Simulation summary

At the r2SCAN + SOC level, FeCo4Pt3 [Immm] shows a magnetocrystalline anisotropy K of 4.71 MJ/m³, a magneto-crystalline anisotropy energy E_MCA of 0.61 meV per magnetic atom, a μ₀H_K of 8.7 T, a magnetic hardness parameter κ of 1.79, a theoretical maximum energy product of 366 kJ/m³ and a spin magnetisation of 1.36 T.